{"formula": "Ba2BiCl", "sg": "#166", "xc": "r2SCAN+rVV10", "formation energy [eV/atom]": -1.84}
{"formula": "Cs2HfCl6", "sg": "Fm-3m", "xc": "r2SCAN+rVV10", "formation energy [eV/atom]": -2.41}
{"formula": "vacancy-ordered double perovskite cesium hexachlorostannate", "xc": "r2SCAN+rVV10", "formation energy [eV/atom]": -1.88}
{"formula": "NaBiSe2", "sg": "#166", "xc": "r2SCAN+rVV10", "formation energy [eV/atom]": -0.86}
{"formula": "Zn2GeS4", "sg": "#121", "xc": "r2SCAN", "formation energy [eV/atom]": -0.73}
{"formula": "chalcopyrite magnesium silicon nitride", "xc": "r2SCAN", "formation energy [eV/atom]": -1.34}
{"formula": "Sr2SbBr", "sg": "R-3m", "xc": "r2SCAN+rVV10", "formation energy [eV/atom]": -1.70}
{"formula": "vacancy-ordered double perovskite rubidium hexachlorotitanate", "sg": "#225", "xc": "r2SCAN+rVV10", "formation energy [eV/atom]": -2.19, "observed": "formation enthalpy = -1767 kJ/mol, or -2.035 eV/atom"}